DFT results

HgNa$_{2}$S$_{3}$SeSi (space group Cm, monoclinic); GGA-PBEsol; elastic Debye temperature: 205.4 K